First-principles data

With transition-state theory on r2SCAN+rVV10, we obtain for the reaction O-H* + Ru(dmbd)(CO)3 → O-Ru(CO)3(dmbd·H)* (Ru(dmbd)(CO)3 = tricarbonyl(2,3-dimethylbutadiene)ruthenium) on a-Al2O3 slab with 7.2 surface OH per nm² (cell footprint 1.11 nm², gas pressure set to 10 Pa) (remark: this method missed its lab check on sticking probabilities; a lower path may exist; one patch of a glass that a learned potential made; the product can fall back, so it assumes a further step that takes 1 s; the slab has a lower form; with estimated vibrations) a log10(net TOF / s⁻¹) at 150 °C, without competing reactions of -11.0, a log10(net TOF / s⁻¹) at 250 °C, without competing reactions of -11.7, a log10(net TOF / s⁻¹) at 350 °C, without competing reactions of -12.2 and a log10(net TOF / s⁻¹) at 450 °C, without competing reactions of -12.5.
Calculations on Co at the Ir/TiN coincidence phase boundary with (111) planes facing each other and Ti-terminated TiN (A = 1.02 nm² per solute, coincidence lattice of 16:13 surface meshes, azimuthal rotation 13.9°, TiN strained by 0.8% and 0.8%) with PBEsol (remark: the same calculation in r2SCAN missed its lab check; an idealized interface, with no sites tried inside the TiN; the conductor would break within itself first) yield a solute-induced change in the work of separation per solute atom in the Rice-Wang model, solute on the Ir side after fracture (negative = embrittling) of -0.04 eV.
Calculations on the band of the C-C stretch of CH3 bonded to C (mixed with the rock of CH3 bonded to C; N-C stretch of CH3 bonded to N; the higher in wavenumber of 2 such; one mode per cell) at the reacting site after the step Hf(NEtMe)4 → Hf(NEtMe)3* + NEtMe* on bare (0001) surface of β-Si3N4 (supercell cross-section 1.5 nm²) with PBEsol (remark: such values missed their lab check in r2SCAN+rVV10; the product may have lower forms) yield an ω_harm of 982 cm-1.
With r2SCAN+rVV10, we obtain for the reaction [C4H9O3P]H* + HfCl4 → [C4H9O3P]HfCl3* + HCl at a full inhibitor layer of butylphosphonic acid (bound by BuPO3H2 + OH* → PC4H10O3* + H2O; 3.4 per nm²) on amorphous SiO2 with 4.1 OH per nm² (1.45 nm² cell) (remark: an unconfirmed saddle; one patch of a glass that a learned potential made; the slab has a lower form) a qB(reacting H, TS) from Bader charge analysis of 0.49 e, a qB(reacting O, TS) from Bader charge analysis of -1.49 e, a qB(reacting Hf, TS) from Bader charge analysis of 2.57 e and a qB(reacting Cl, TS) from Bader charge analysis of -0.52 e.
Calculations on the reaction cyclo[CH(SiCl3)CHCHCHCH]* → cyclo[CH(SiCl2)CHCHCHCH]* + Cl* on Sc/Si-terminated ScSi(010) (axes c < a < b) with rev-vdW-DF2 yield a d(Cl–Si) at the transition state for the bond being cleaved of 2.18 Å, an imaginary frequency of the transition state (magnitude, rigid slab) of 102 cm-1, a net Bader charge of the adsorbate at the transition state of -1.39 e and a ΔZPE‡ (forward) of 0.03 eV.
Calculations on La substituting for Hf at the 180° domain wall on (100) in ferroelectric orthorhombic (Pca2_1) Hf0.5Zr0.5O2 (with the tetragonal pattern reversed and the polar layers in register, cations ordered in planes that alternate along c, charge -1, defect at (0, 0, 0) of the non-polar parent's cell, one defect per 51 Å² of wall) with HSE06 on r2SCAN+rVV10 geometries (remark: not checked against measurements; uncorrected for its images' field, which can attract the wall) yield an energy difference between the two domains (absolute value) of 0.004 eV.
With PBEsol ΔSCF on r2SCAN+rVV10 geometries, we obtain for a C atom (bonded to 3 H and N; one of 4 alike) of intact adsorbed SiMe2(NMe2)2 on clean NiAl(110) (surface coverage 1.08 nm⁻²) (remark: not checked against measurements; the hole is probably overscreened in this small cell) an EB(C 1s) + Φ(adsorbate-free surface) − EB(C 1s, C bonded to 3 H and N in SiMe2(NMe2)2 gas) of -0.13 eV.
With LDA, we obtain for w-GaN:(Mg,O) with Mg substituting 8.33% of cations and O substituting 8.33% of anions (unstressed, disorder represented by a single Ga44Mg4N44O4 quasirandom cell) (remark: not checked against measurements) an a-axis lattice constant of 3.164 Å and a c-axis lattice constant of 5.145 Å.
With transition-state theory on r2SCAN+rVV10, we obtain for the reaction O-Hf(NEtMe)3* + H2O → O-Hf(NEtMe)2(OH)* + HNEtMe (co-reactant's ligand exchange; following O-H* + Hf(NEtMe)4 → O-Hf(NEtMe)3* + HNEtMe; the grafted Hf is bonded to two O of the surface) on hydroxylated monoclinic-phase ZrO2 (-111), bridging OH site density 4.5 per nm² (periodic surface cell, 1.33 nm²) (remark: this method missed its lab check on barriers; a higher saddle may lie on the way; the barrier may be largely the molecule's release from another site) a decadic logarithm of the rate per available site in 1/s, from the gas phase over the barrier, at 1 Torr and 300 °C of 3.3, a decadic logarithm of the rate per available site in 1/s, from the gas phase over the barrier, at 1 Torr and 400 °C of 3.1, a log10 of the rate constant in s⁻¹ from the adsorbed state at 100 °C of -1.1, a log10 of the rate constant in s⁻¹ from the adsorbed state at 200 °C of 1.8, a log10 of the rate constant in s⁻¹ from the adsorbed state at 300 °C of 3.7 and a log10 of the rate constant in s⁻¹ from the adsorbed state at 400 °C of 5.1.
With r2SCAN+rVV10, we obtain for the reaction SbH3(g) → SbH2* + H* (dissociative adsorption) at two neighbouring top atoms (bare Si and bare Si) on H-terminated Si(111) except at the reaction site (periodic surface cell, 1.15 nm²) a ZPE(adsorbed state before reaction) − ZPE(separated reactants) of 0.06 eV and a zero-point vibrational contribution to the energy of reaction, with the separated reactants as the zero of energy and the product as the final state of 0.08 eV.
With LDA, we obtain for the 8-formula-unit SrTiO3 perovskite supercell with 4 Ba substituted for Sr (one quasi-random cell, (001) film clamped to the lattice of SrMoO3, space group Cc, pseudocubic axes a ≤ b) (remark: not checked against measurements; for one orientation of the dopants) an a-axis lattice constant of 3.919 Å, a b-axis length of 3.919 Å, a c lattice parameter of 3.885 Å, a V/f.u. of 59.67 Å³ and an average inter-octahedral bond angle at the shared anions of 175.1 deg.
Calculations on the gas-phase dissociative ionization e⁻ + GaMeCl → GaCl⁺ + CH3 + 2 e⁻ with PBE0-D3(BJ)//ωB97X-D3(BJ) (remark: not checked against measurements) yield a thermochemical threshold at 0 K of 10.71 eV.
With r2SCAN, we obtain for an H atom (no metal; nearest O at 2.88 and 2.93 Å; H at 0.767 Å) at an O vacancy holding two H (charge +1; as H2; the missing O was bonded to 1 In, 1 Ga and 1 Zn; nearest metals In at 2.1 Å, Zn at 2.4 Å, Zn at 2.9 Å, Ga at 3.0 Å and Ga at 3.2 Å) in InGaZnO4 quenched into the amorphous state at 3 K ps⁻¹ (remark: not checked against measurements; a learned potential made the glass; it may ionize in a larger cell; this form is never the stable one in HSE06) an isotropic hyperfine constant A_iso of ¹H of -29.2 MHz, a principal hyperfine parameter Aii of ¹H (smallest in magnitude) of -4.4 MHz, a ¹H HFCC (intermediate-magnitude principal component) of -41.3 MHz and a largest-magnitude principal value of the ¹H hyperfine tensor of -42.0 MHz.
With B2GP-PLYP-D3(BJ)//ωB97X-D3(BJ), we obtain for the gas-phase dissociative ionization e⁻ + Mo(tBu)F5 → MoF5 + tBu⁺ + 2 e⁻ (remark: not checked against measurements) a thermochemical threshold at 0 K of 7.79 eV.
With r2SCAN with semicore states, we obtain for a Ga atom (bonded to 4 O at 1.83 to 1.87 Å) in amorphous In-Ga oxide (In:Ga = 1:2) (defect-free, quenched sample 2) (remark: such values missed their lab check; a learned potential made the glass) a ⁷¹Ga NMR quadrupolar coupling parameter C_Q of 9.3 MHz.
Calculations on the CF3⁻ + CF3CHOH fragmentation channel in DEA to gaseous (CF3)2CHOH (parent molecule: hexafluoroisopropanol) with r2SCAN-D4//ωB97X-D3(BJ) (remark: not checked against measurements) yield a thermochemical threshold at 0 K of 1.93 eV.
With PBE0-D3(BJ)//ωB97X-D3(BJ), we obtain for the gas-phase dissociative ionization e⁻ + 1,3,5-C6H3F3 → C6H2F3⁺ (SMILES Fc1[c]c(F)cc(F)c1) + H + 2 e⁻ (parent molecule: 1,3,5-trifluorobenzene) a thermochemical threshold at 0 K of 14.31 eV.
With r2SCAN + T-matrix and Boltzmann transport, we obtain for zinc at the silicon position (Zn_Si) in 4H-silicon carbide [#186] (4H phase, defect on the Si h site, charge state -2, without free-carrier scattering, orientationally averaged) (remark: this method missed its lab check on dopants that give free carriers; the defect's scattering is probably a little low) a κ_lat(300 K) at a defect concentration of 1×10¹⁷ cm⁻³ of 427 W/m·K, a lattice component of the thermal conductivity at 300 K with 1 × 10¹⁸ defects per cm³ of 412 W/m·K, a lattice heat conductivity for 1 × 10¹⁹ defects per cubic centimeter at 300 K of 342 W/m·K, a κL at 300 K with 1 × 10²⁰ defects/cm³ of 203 W/m·K and a lattice thermal conductivity at 300 K for a defect concentration of 1 × 10²¹ cm⁻³ of 92.2 W/m·K.
With r2SCAN+rVV10//rev-vdW-DF2, we obtain for the reaction Rh(hfac)* + O* → Rh* + CF3C(O)2CHC(CF3)O* on Rh(211) (hfac: hexafluoroacetylacetonate) (remark: the same calculation in rev-vdW-DF2 missed its lab check; the slab's lower magnetic state isn't used) an activation barrier from reactants adsorbed at infinite separation of 1.59 eV.
With HSE06 ΔSCF, we obtain for an O atom (bonded to 1 Ga at 1.89 Å, 1 Zn at 1.90 Å and 2 In at 2.24 to 2.38 Å; 6.4 Å into the amorphous InGaZnO4 from the interface) in a stack of amorphous HfO2 on amorphous InGaZnO4 (remark: atoms' shifts narrowly missed their lab check; one small model of the interface) an O 1s CLS vs. mean BE inside a-InGaZnO4 of 0.48 eV.
With r2SCAN on r2SCAN+rVV10 geometries, we obtain for an F atom (bonded to Ti of the surface) of adsorbed atomic F on bare TiN(100) (coverage 0.86 per nm²) a ground-state Bader charge of F of -0.70 e, a QTAIM charge of F in the presence of the core hole, including the hole's charge of -0.01 e and a change in adsorbate Bader electron population from the ground state to the core-hole state (overestimates electron transfer) of 0.31.
Calculations on wurtzite AlN doped with 33.3% Sc on the cation sites ((0001)-oriented film at +2% biaxial strain, single Al32Sc16N48 special quasirandom structure) with r2SCAN+rVV10 yield an effective coordination number of Al of 4.0, a mean Al bond length of 1.920 Å, an effective coordination number of Sc of 4.1, a mean Sc bond length of 2.096 Å, an effective coordination number of N of 3.8 and a mean N bond length of 1.960 Å.
Calculations on the gas-phase reaction [SrBr2]2 → 2 SrBr2 with a collision-limit estimate on r2SCAN-D4//PBE0-D3(BJ) (remark: not checked against measurements) yield a common logarithm of an upper bound on the high-pressure-limit rate constant in s⁻¹ at 200 °C of -5.4, a common logarithm of an upper bound on the high-pressure-limit rate constant in s⁻¹ at 300 °C of -1.1 and a common logarithm of an upper bound on the high-pressure-limit rate constant in s⁻¹ at 400 °C of 1.9.
With RPBE on rescaled rev-vdW-DF2 geometries, we obtain for the CoSi2(110) slab with one I atom substituted at the Si site 3.8 Å below its Co/Si-terminated surface (remark: the same calculation in rev-vdW-DF2 missed its lab check on pure metals) a substitutional formation energy E_f (μ_I from gaseous HI minus 1/2 H2, μ_Si from bulk solid Si) of 4.02 eV.